Simulation summary

When gaseous HfF2(NH3) (name: amminedifluorohafnium) is calculated with ωB97M-V//ωB97X-D3(BJ) (remark: not checked against measurements), the anion vertical detachment energy (anion consists of loosely bound fragments) is 1.28 eV.

When gaseous TeS2 (name: tellurium disulfide) is calculated with CCSD(T)//ωB97X-D3(BJ) (remark: not checked against measurements), the anion vertical electron detachment energy (VEDE) is 2.67 eV.

We ran PBE0-D3(BJ)//ωB97X-D3(BJ) on gaseous Ni(MeCp)2 (name: bis(methylcyclopentadienyl)nickel) (remark: not checked against measurements; the double hybrid and the other functionals disagree) and found that its anion vertical electron detachment energy (VEDE) is 1.29 eV.

We ran CCSD(T)//ωB97X-D3(BJ) on gaseous FeCp (name: (cyclopentadienyl)iron) (remark: not checked against measurements) and found that its anion vertical electron detachment energy (VEDE) is 0.83 eV.

When gaseous Ir(OH)2 (name: dihydroxoiridium) is calculated with r2SCAN-D4//ωB97X-D3(BJ) (remark: not checked against measurements), the anion vertical electron detachment energy (VEDE) is 1.97 eV.

We ran PBE0-D3(BJ)//ωB97X-D3(BJ) on gaseous Sn(allyl)Cl3 (name: (allyl)trichlorotin) (remark: not checked against measurements; not a one-electron transition, so may not be a spectrum's first strong band) and found that its anion vertical detachment energy (anion consists of loosely bound fragments) is 4.29 eV.

When gaseous CHFCl2 (name: dichlorofluoromethane) is calculated with ωB97M-V//ωB97X-D3(BJ) (remark: not checked against measurements; spin-contaminated; not a one-electron transition, so may not be a spectrum's first strong band), the anion vertical detachment energy (anion consists of loosely bound fragments) is 4.08 eV.

We ran r2SCAN-D4//ωB97X-D3(BJ) on gaseous CoO2 (name: cobalt dioxide) (remark: not checked against measurements; the double hybrid and the other functionals disagree; lacks the spin-orbit correction) and found that its anion vertical electron detachment energy (VEDE) is 3.14 eV.

We ran B2GP-PLYP-D3(BJ)//ωB97X-D3(BJ) on gaseous ZrF(OH) (name: fluoro(hydroxo)zirconium) (remark: not checked against measurements) and found that its anion vertical electron detachment energy (VEDE) is 0.86 eV.

When gaseous TiF(NH3) (name: amminefluorotitanium) is calculated with PBE0-D3(BJ)//ωB97X-D3(BJ) (remark: not checked against measurements), the anion vertical electron detachment energy (VEDE) is 0.50 eV.

When gaseous C2H5Cl (name: chloroethane) is calculated with B2GP-PLYP-D3(BJ)//ωB97X-D3(BJ) (remark: not checked against measurements; not a one-electron transition, so may not be a spectrum's first strong band), the anion vertical detachment energy (anion consists of loosely bound fragments) is 3.61 eV.

We ran r2SCAN-D4//ωB97X-D3(BJ) on gaseous NOI (name: iodooxonitrogen) (remark: not checked against measurements; not a one-electron transition, so may not be a spectrum's first strong band) and found that its anion vertical detachment energy (anion consists of loosely bound fragments) is 2.87 eV.